Simulation summary

When silver as a solute on the (111) face of Ni (Fm-3m) (unreconstructed stepped (332) surface, 11.3 Å wide terraces, close-packed B steps with triangular microfacets, one first-layer Ni at the step bottom replaced by Ag every 7.3 Å along the step) is calculated with PBEsol, the μ(Ag) is 0.0 Bohr magnetons.